crystal	space group	system	functional	remark	result
WMn2Si	P4/mmm	As substituting for Si, 1 in 8	HSE06	-	calculated gap between filled and empty levels 0.000 eV
gadolinium orthovanadate (GdVO₄)	I4₁/amd	(100) slab, d_slab = 7.2 Å	PBEsol	-	mean distance to the nearest neighbour 1.796 Å; distance between the film's outermost nuclei 6.105 Å; shortest distance between two atoms 1.657 Å
Sc-Rh-Au-Ag compound Sc₄RhAu₂Ag	R3̄m	(112̄0) slab, d_slab = 11.8 Å	SevenNet-0 (machine-learned potential)	-	surface energy 0.82 J/m²
barium gallium telluride BaGa₂Te₄	Cccm	-	r²SCAN	-	volume 36.1 Å³ per atom
carborundum (SiC)	P3m1	N_C (site 5 of 5), 1 in every 20 substituted	PBEsol	-	substitution energy -0.34 eV
V-Rh-Al compound V₂Rh₉Al	P4/mmm	In_Al, 1 in every 4 substituted	PET-OMAD-S (machine-learned potential)	-	substitution energy 1.40 eV
lithium thallium gallium fluoride LiTl₂GaF₆	P3̄m1	Vac_F (q = 0), calculated in a cell of 30 atoms	HSE06	-	mean outward shift of the defect site's first shell of neighbours 0.032 Å; largest shift of a host atom 0.496 Å
MgAlSbTe	Cm	-	PBEsol	-	calculated band gap 1.35 eV
ZrNbTa₂SiGe	Imm2	-	PBEsol	-	energy of formation -0.57 eV per atom
Sr-Ag-Sn compound SrAg₆Sn₂	P4/mmm	Pd_Ag (14-fold site), 1 in every 24 substituted	PET-OMAD-S (machine-learned potential)	-	substitution energy -0.30 eV
magnesium zinc tin oxide Mg₂ZnSn₅O₈	Pmm2	Sb_Mg (site 2 of 2), 1 in every 4 substituted	r²SCAN+rVV10	-	substitution energy 3.77 eV
Co-Ag compound Co₉Ag₇	P3m1	-	r²SCAN	-	density of states within about 0.4 eV of the Fermi level 0.663 states/eV per atom; spin polarisation near the Fermi level -60.93 %; largest spin moment on one atom 2.034 μB
Sr₄Si₃GeF₄	Pm	-	LDA	doubtful: it includes the strain energy of another functional's geometry	energy of formation -2.40 eV per atom
MgPb6S7	C2/m	(100) surface, 12.9 Å film	MS0	doubtful: it includes the strain energy of another functional's geometry	surface energy 0.23 J/m²
lithium iron aluminum oxide LiFeAl₂O₆	C2/m	(010) slab, d_slab = 12.6 Å	HISS	not the ground state	electron affinity 4.92 eV
Sc-Ir-Pt compound Sc₆Ir₅Pt	Cmmm	Sc_Ir (q = 0) (site 3 of 3), calculated in a cell of 36 atoms	PBEsol	-	density of states within about 0.4 eV of the Fermi level 0.514 states/eV per atom
Cs-Sn-Bi compound CsSnBi	P6₃mc	-	PBEsol	-	lowest optical phonon at the zone centre (negative if imaginary) 31.31 cm⁻¹
Ta3Nb4	I4/mmm	Zr substituting for Ta (site 1 of 2), 1 in 15	PBEsol	-	substitution energy 0.34 eV
La-Ru-Al compound La₂Ru₂Al	Immm	Vac_Ru (q = 0), calculated in a cell of 35 atoms	r²SCAN+rVV10	-	density of states within about 0.4 eV of the Fermi level 0.677 states/eV per atom
Y₄CuSeS₂	P2/m	P_Se, 1 in every 4 substituted	PET-OMat-S (machine-learned potential)	-	substitution energy 0.25 eV
Mn-Cu-Ga compound MnCu₆Ga	Amm2	Sn_Ga, 1 in every 4 substituted	PBEsol	-	lattice constant a 4.236 Å; lattice constant b 5.136 Å; lattice constant c 8.956 Å; mean distance from the doped site to its 12 nearest neighbours 2.648 Å; change in volume per atom 1.889 %
Sn₆Sb₂TeSe₃	P1̄	S_Se (site 2 of 2), 1 in every 9 substituted	r²SCAN+rVV10+SOC	doubtful: it includes the strain energy of another functional's geometry	substitution energy -0.05 eV
Cs₂ReFBr₅	I4mm	(100) slab, d_slab = 3.7 Å	HISS	not the ground state	largest spin moment on one atom 1.715 μB
manganese tin germanide Mn₃SnGe₂	P6/mmm	Pb_Sn, 1 in every 6 substituted	LDA	-	density of states within about 0.4 eV of the Fermi level 0.756 states/eV per atom; spin polarisation near the Fermi level 1.08 %; net spin moment of the cell 33.68 μB; largest spin moment on one atom 1.958 μB